DFT results

DFT-HSE06 predicts that Cu_Ga in wurtzite gallium mononitride (charge -1, spin 1/2, about Cs symmetry, nucleus: Ga with 4 N at 1.92 to 1.96 Å, 3.17 Å from the atom with the most spin, mean of 3 alike) has a quadrupole coupling eQVzz/h of ⁶⁹Ga of -10.8 MHz, a field-gradient asymmetry η of 0.18, a net spin on the atom (in its Voronoi cell) of 0.004 electrons, a net s spin on the atom (in its PAW sphere) of 0.001 electrons, a net p spin on the atom (in its PAW sphere) of 0.002 electrons and a net d spin on the atom (in its PAW sphere) of 0.001 electrons.

DD-PBE0 on HSE06 geometries gives a C_O-N_O pair in β-gallium sesquioxide (charge 0, spin 1/2, on the O site with 3 Ga at a mean 1.87 Å and the O site with 3 Ga at a mean 1.87 Å, about Cs symmetry, nucleus: Ga with 3 O at 1.83 to 1.84 Å and 1 N at 1.97 Å, 2.75 Å from the atom with the most spin, mean of 2 alike) (remark: this charge is never the stable one) a quadrupole coupling eQVzz/h of ⁶⁹Ga of -19.1 MHz and a net spin on the atom (in its Voronoi cell) of 0.024 electrons.

DFT-HSE06 gives a Li_Zn-N_O pair in indium gallium zinc oxide (space group P2/m, #10) (Ga and Zn ordered in rows, charge -1, spin 1/2, on the O site with 2 Ga and 2 Zn at a mean 2.03 Å, about Cs symmetry, nucleus: Ga with 4 O at 1.88 to 2.09 Å and 1 N at 1.90 Å, 1.9 Å from the atom with the most spin, mean of 2 alike) a quadrupole coupling eQVzz/h of ⁶⁹Ga of -22.0 MHz, a field-gradient asymmetry η of 0.66, a net spin on the atom (in its Voronoi cell) of -0.007 electrons, a net s spin on the atom (in its PAW sphere) of -0.007 electrons, a net p spin on the atom (in its PAW sphere) of -0.010 electrons and a net d spin on the atom (in its PAW sphere) of 0.004 electrons.